Computed values

Crystal & Case & Method & Remark & Result \\
\hline
Rh substituted for one N atom 2.1 Å below the TiN(100) surface & - & r2SCAN+rVV10 on rescaled rev-vdW-DF2 geometries & the same calculation in rev-vdW-DF2 missed its lab check on pure metals & substitution energy (Rh taken from solid Rh, N returned to gaseous NH3 minus 3/2 H2) 6.08 eV; segregation energy (from the like site 4.3 Å deep, negative if this site is favored) -0.30 eV \\
substitutional Nb at the Ti site 0.4 Å below the Si/Ti-terminated TiSi(210) surface & setting with a > c > b & r2SCAN+rVV10 on rescaled rev-vdW-DF2 geometries & the same calculation in rev-vdW-DF2 missed its lab check on pure metals & substitution energy (Nb taken from solid Nb, Ti returned to solid Ti) 0.35 eV; segregation energy (from the like site 5.1 Å deep, negative if this site is favored) 0.14 eV \\